Computed values

Q: What does HSE06 give for the chromium titanium selenide CrTi2Se4 (C2/m, monoclinic)?
A: The computed E_g (one spin channel) is 1.56 eV.

Q: What does r²SCAN give for the copper zinc fluoride Cu3ZnF7 (R3m, rhombohedral)?
A: The NN Zn–F separation is 1.86 Å and the NN Cu–F separation is 1.92 Å.

Task: estimate the r2SCAN+rVV10 shifted to the HSE06 gap result for Pr(NH2SO3)3·2H2O (P-1, triclinic).
Answer: index of refraction at 589 nm along a principal axis tilted 31° from a 1.60, index of refraction at 50° to the b-axis for a wavelength of 589 nm 1.62 and index of refraction at 589 nm for light polarized 17° from the c-axis 1.63

Q: What does r²SCAN give for intermetallic Fe4Pd4Pt (I4/mmm, tetragonal)?
A: The bare conduction-electron plasma energy E_p is 5.69 eV, the plasmonic quality factor −ε_1/ε_2 at 633 nm is 0.20, the total solar absorptance of an opaque surface is 34 %, the VLT (10 nm film) is 17 %, the hyperbolic spectral bandwidth Δ(ħω) is 0.00 eV and the ⟨ε_2^inter⟩ (800–2500 nm) is 35.